[r2SCAN with independent particles and HSE06's gap, at long wavelengths] GaH4InRb2 [Pmma, No. 51], gap: HSE06, wavelength: 589, thickness: 500: static refractive index in the independent-particle approximation = 2.33, IPA birefringence Δn(0) in the static limit = 1.012